Computed values

GaAlN₂ in P4̄m2, no. 115, (001) plane strained biaxially by -0.8% | r²SCANh | calculated minimum vertical band gap: 4.008 eV